rVV10 gives As substituting for Se (site 4 of 4) in VMo2NbSe8 [P-6m2] (1 in 24) (remark: doubtful) a mean density of states in a window of roughly ±0.4 eV centred on E_F of 0.377 states/eV per atom, a spin polarization P close to the Fermi level of -11.45 % and a net spin magnetic moment per cell of 2.801 μB.
GGA-PBEsol predicts that LiSc2Ni intermetallic [P4/mmm] has a mean density of states in a window of roughly ±0.4 eV centred on E_F of 0.877 states/eV per atom.
MVS predicts that a neutral aluminum vacancy defect (Vac_Al) (4-fold site) in ScNi2Al3 intermetallic [P63/mmc] (48 atoms per supercell) has a mean density of states in a window of roughly ±0.4 eV centred on E_F of 0.377 states/eV per atom.
r²SCAN predicts that a niobium dopant on a tungsten site (Nb_W) in B2 W0.5Mo0.5 [Pm-3m] (25% Nb substitution) has a mean density of states in a window of roughly ±0.4 eV centred on E_F of 0.470 states/eV per atom.
LDA gives a rhenium dopant on a titanium site (Re_Ti) in C15 TiCo2 (25% Re substitution) a mean density of states in a window of roughly ±0.4 eV centred on E_F of 1.566 states/eV per atom, a spin polarization P close to the Fermi level of -0.70 %, a net spin magnetic moment per cell of 0.223 μB and a highest spin magnetic moment among all atomic sites of 0.029 μB.
r²SCAN+D3(BJ) predicts that N substituting for C (next to 6 W) in NbW2C3 [P-6m2] (1 in 12) has a mean density of states in a window of roughly ±0.4 eV centred on E_F of 0.290 states/eV per atom.
r²SCAN+SOC predicts that a silicon dopant on an aluminum site (Si_Al) (5-fold site) in La2Zn5Al3 intermetallic [C222] (on 1 of 9 sublattice sites) has a mean density of states in a window of roughly ±0.4 eV centred on E_F of 0.385 states/eV per atom.
optB86b-vdW gives a bismuth dopant on a titanium site (Bi_Ti) (11-fold site) in Ti2Sn intermetallic [P63/mmc] (on 1 of 24 sublattice sites) a mean density of states in a window of roughly ±0.4 eV centred on E_F of 0.995 states/eV per atom.
HSE predicts that a neutral tin vacancy defect (Vac_Sn) in La3RhIn3Sn2 intermetallic [P31m] (27 atoms per supercell) has a mean density of states in a window of roughly ±0.4 eV centred on E_F of 0.374 states/eV per atom.
GGA-PBEsol predicts that TiS [P-6m2] has a mean density of states in a window of roughly ±0.4 eV centred on E_F of 0.318 states/eV per atom.
v2-sregTM gives MnFe3Ni8 intermetallic [F222] a mean density of states in a window of roughly ±0.4 eV centred on E_F of 0.843 states/eV per atom, a spin polarization P close to the Fermi level of -53.25 % and a highest spin magnetic moment among all atomic sites of 3.260 μB.
HSE predicts that a neutral Ca-on-Zn antisite in SrCaNiZn [R3m] (28-atom cell) has a mean density of states in a window of roughly ±0.4 eV centred on E_F of 0.542 states/eV per atom.